{"compound": "Hf4ZrC5", "space_group": "R-3m, rhombohedral", "method": "GGA-PBEsol", "electronic density of states near the Fermi level (within about 0.2 eV) [states/eV per atom]": 0.145}
{"compound": "CuZnAsF", "space_group": "P3m1, trigonal", "system": "6 GPa", "method": "DFT-LDA", "electronic density of states near the Fermi level (within about 0.2 eV) [states/eV per atom]": 0.312, "average electron speed at the Fermi level [10⁵ m/s]": 6.147}
{"compound": "ZrTi2NiSi4", "space_group": "Pm, monoclinic", "method": "GGA-PBEsol", "remark": "doubtful: the average over energy may be far from the value at the Fermi level itself, and can even change the other way", "electronic density of states near the Fermi level (within about 0.2 eV) [states/eV per atom]": 0.573}
{"compound": "delafossite PdCoO2", "space_group": "R-3m, rhombohedral", "method": "GGA-PBE", "remark": "doubtful", "electronic density of states near the Fermi level (within about 0.2 eV) [states/eV per atom]": 0.184, "average electron speed at the Fermi level [10⁵ m/s]": 4.693}
{"compound": "IrPtGeSi", "space_group": "P2_1/m, monoclinic", "system": "-4.5% [010] uniaxial strain", "method": "GGA-PBEsol", "electronic density of states near the Fermi level (within about 0.2 eV) [states/eV per atom]": 0.210, "E_strain [meV per atom]": 18.98, "longitudinal stress in uniaxial tension (+) or compression (−) [GPa]": -8.313}
{"compound": "InSn", "space_group": "P6_3/mmc, hexagonal", "method": "PBE+D3(BJ)", "electronic density of states near the Fermi level (within about 0.2 eV) [states/eV per atom]": 0.511, "average electron speed at the Fermi level [10⁵ m/s]": 10.27, "modulus of rigidity (Hill average) [GPa]": 7.98, "Hill Young's modulus EH [GPa]": 22.55, "stiffness matrix element C11 [GPa]": 48.05, "stiffness matrix element C12 [GPa]": 40.46}
{"compound": "RhCo2", "space_group": "P-3m1, trigonal", "method": "r²SCAN", "electronic density of states near the Fermi level (within about 0.2 eV) [states/eV per atom]": 1.046, "average electron speed at the Fermi level [10⁵ m/s]": 3.668, "spin polarization P close to the Fermi level [%]": -68.32, "largest atomic spin magnetic moment [μ_B]": 2.031}
{"compound": "BaHfO2", "space_group": "R3m", "method": "GGA-PBEsol", "remark": "doubtful", "electronic density of states near the Fermi level (within about 0.2 eV) [states/eV per atom]": 0.262}
{"compound": "NbTaTi2Si4", "space_group": "Pmmm, orthorhombic", "method": "LDA (VWN)", "electronic density of states near the Fermi level (within about 0.2 eV) [states/eV per atom]": 0.482}
{"compound": "beta-MoGe2", "space_group": "I4/mmm", "method": "GGA-PBEsol", "electronic density of states near the Fermi level (within about 0.2 eV) [states/eV per atom]": 0.232, "average electron speed at the Fermi level [10⁵ m/s]": 3.917}
{"compound": "SrSbP", "space_group": "P4/nmm, tetragonal", "method": "r²SCAN", "remark": "doubtful: the k-mesh, or the interpolation on it, may be too coarse", "electronic density of states near the Fermi level (within about 0.2 eV) [states/eV per atom]": 0.086}
{"compound": "CaIn2SiGe", "space_group": "I4mm", "system": "on the lattice of EuIn2SiGe", "method": "GGA-PBEsol", "electronic density of states near the Fermi level (within about 0.2 eV) [states/eV per atom]": 0.416}